Calculated properties

| crystal | system | functional | remark | result |
|---|---|---|---|---|
| the reaction Rh(CH2CHCH2)(CO)2* → Rh(CH2CHCH2)(CO)* + CO* on Rh(100) | - | harmonic transition-state theory on r2SCAN+rVV10//rev-vdW-DF2 | the same calculation in rev-vdW-DF2 missed its lab check on barriers; it probably has a faster way to split | decadic logarithm of the forward rate coefficient in s⁻¹ at 200 °C 12.2; decadic logarithm of the forward rate coefficient in s⁻¹ at 300 °C 12.5; decadic logarithm of the forward rate coefficient in s⁻¹ at 400 °C 12.6; log10 of the reverse rate constant in s⁻¹ at 300 °C, per site at unit coverages 9.2; log10 of the fraction of gas-phase collisions with the surface that lead to reaction at 300 °C 0.0 |
| reaction CH3CH2I* → CH2CH2I* + H* on Ir(111) precovered with 1.9 hfac per nm² | 1.61 nm² cell, hfac: hexafluoroacetylacetonate | harmonic transition-state theory on RPBE//rev-vdW-DF2 | the reactant is unbound in this method, so this means little | decadic logarithm of the forward rate coefficient in s⁻¹ at 200 °C 5.4; decadic logarithm of the forward rate coefficient in s⁻¹ at 300 °C 6.5; decadic logarithm of the forward rate coefficient in s⁻¹ at 400 °C 7.4 |
| Al(CH3)3* → Al(CH3)2* + CH3* on N(CH3)2-precovered Mo(321) (3.6 N(CH3)2/nm²) | slab cell with a surface area of 1.11 nm² | harmonic transition-state theory on r2SCAN+rVV10//rev-vdW-DF2 | the same calculation in rev-vdW-DF2 missed its lab check on clean surfaces' barriers; the layer rearranges into a higher form than its reference, and a lower one may exist; an adsorbed state may be short-lived; it may split as it lands; may be too fast, as any rise to the separated fragments isn't counted | decadic logarithm of the forward rate coefficient in s⁻¹ at 200 °C 12.4; decadic logarithm of the forward rate coefficient in s⁻¹ at 300 °C 12.5; decadic logarithm of the forward rate coefficient in s⁻¹ at 400 °C 12.6 |